Calculated properties

1. tetragonal RbInS2 (space group I4/mcm), at 300 K: r²SCAN+rVV10 phonon frequency below which 50% of the heat is carried for a grain size of 100 nm 53 1/cm, phonon frequency below which 90% of the heat is carried for a grain size of 100 nm 140 1/cm
2. tetragonal Ba2CuIrO6 (space group I4/m), at 300 K: r2SCAN phonon frequency below which 50% of the heat is carried for a grain size of 100 nm 69 1/cm, phonon frequency below which 90% of the heat is carried for a grain size of 100 nm 197 1/cm
3. orthorhombic Na5MnO4 (space group Pmn2_1), at 300 K: r²SCAN+U phonon frequency below which 50% of the heat is carried for a grain size of 100 nm 57 1/cm, phonon frequency below which 90% of the heat is carried for a grain size of 100 nm 224 1/cm
4. monoclinic FeCr2SeS3 (space group Cm), at 300 K: r2SCAN phonon frequency below which 50% of the heat is carried for a grain size of 100 nm 72 1/cm, phonon frequency below which 90% of the heat is carried for a grain size of 100 nm 172 1/cm
5. trigonal MgZn2As2 (space group P-3m1), at 300 K: r2SCAN phonon frequency below which 50% of the heat is carried for a grain size of 100 nm 59 1/cm, phonon frequency below which 90% of the heat is carried for a grain size of 100 nm 129 1/cm
6. triclinic TiTaV2O6 (space group P1), at 600 K: r²SCAN+U phonon frequency below which 50% of the heat is carried for a grain size of 100 nm 82 1/cm, phonon frequency below which 90% of the heat is carried for a grain size of 100 nm 219 1/cm
7. Mn2TiS4 (space group C2/m), at 300 K: r2SCAN phonon frequency below which 50% of the heat is carried for a grain size of 100 nm 72 1/cm, phonon frequency below which 90% of the heat is carried for a grain size of 100 nm 203 1/cm
8. tetragonal MgBeSn2P4 (space group I-4), at 300 K: r2SCAN phonon frequency below which 50% of the heat is carried for a grain size of 100 nm 70 1/cm, phonon frequency below which 90% of the heat is carried for a grain size of 100 nm 166 1/cm
9. CuAuSe2S2 (space group P21/m), at 600 K: r2SCAN phonon frequency below which 50% of the heat is carried for a grain size of 100 nm 41 1/cm, phonon frequency below which 90% of the heat is carried for a grain size of 100 nm 80 1/cm
10. orthorhombic Cs3NbSe4 (space group Pnma), at 300 K: r²SCAN+rVV10 phonon frequency below which 50% of the heat is carried for a grain size of 100 nm 25 1/cm, phonon frequency below which 90% of the heat is carried for a grain size of 100 nm 71 1/cm
11. monoclinic Hg2P3Cl (space group C2/c), at 600 K: r2SCAN phonon frequency below which 50% of the heat is carried for a grain size of 100 nm 58 1/cm, phonon frequency below which 90% of the heat is carried for a grain size of 100 nm 267 1/cm
12. CuCrO2 (space group R-3m), at 300 K: r²SCAN+U phonon frequency below which 50% of the heat is carried for a grain size of 100 nm 178 1/cm, phonon frequency below which 90% of the heat is carried for a grain size of 100 nm 304 1/cm
13. 9R perovskite barium metasilicate, at 300 K: r2SCAN phonon frequency below which 50% of the heat is carried for a grain size of 100 nm 79 1/cm, phonon frequency below which 90% of the heat is carried for a grain size of 100 nm 288 1/cm
14. Mg3Ta2O8 (space group Cmce), at 300 K: r2SCAN phonon frequency below which 50% of the heat is carried for a grain size of 100 nm 74 1/cm, phonon frequency below which 90% of the heat is carried for a grain size of 100 nm 244 1/cm
15. CdSiN2 (space group I-42d), at 300 K: r2SCAN phonon frequency below which 50% of the heat is carried for a grain size of 100 nm 91 1/cm, phonon frequency below which 90% of the heat is carried for a grain size of 100 nm 418 1/cm
16. trigonal BaSrZn2O2Se2 (space group P3m1), at 300 K: r2SCAN phonon frequency below which 50% of the heat is carried for a grain size of 100 nm 67 1/cm, phonon frequency below which 90% of the heat is carried for a grain size of 100 nm 147 1/cm